Calculated properties

zinc blende ZnS, I_S defect | r²SCAN | Bader charge of the I atom (defect charge +1): -0.40 e